{"compound": "MgSn4ZnO6", "space_group": "Cm", "system": "sheet, 1 layer", "method": "rVV10", "E_form [eV atom⁻¹]": -1.45}
{"compound": "IrCo2Ga", "space_group": "F-43m", "method": "r2SCAN+rVV10", "remark": "doubtful: it includes the strain energy of another functional's geometry", "E_form [eV atom⁻¹]": -0.15}
{"compound": "Sc4RhPd2Ag", "space_group": "R-3m", "method": "SevenNet-0 (machine-learned potential)", "E_form [eV atom⁻¹]": -0.79}
{"compound": "ScSbS3", "space_group": "C2/m", "method": "DFT-r2SCAN", "remark": "doubtful: it includes the strain energy of another functional's geometry", "E_form [eV atom⁻¹]": -1.10}
{"compound": "Ca4Cd3Ag", "space_group": "Im-3m", "method": "DFT-HSE06", "E_form [eV atom⁻¹]": -0.30}
{"compound": "Sr2YSbO6", "space_group": "R-3", "method": "vdW-DF2", "remark": "doubtful: it includes the strain energy of another functional's geometry", "E_form [eV atom⁻¹]": -2.85}
{"compound": "Rb4Mg4BiAs3", "space_group": "I4mm", "method": "r2SCAN+D4", "remark": "doubtful: it includes the strain energy of another functional's geometry", "E_form [eV atom⁻¹]": -0.75}
{"compound": "K3Sb2", "space_group": "C2/c", "method": "DFT-HSE06", "remark": "doubtful: it includes the strain energy of another functional's geometry", "E_form [eV atom⁻¹]": -0.43}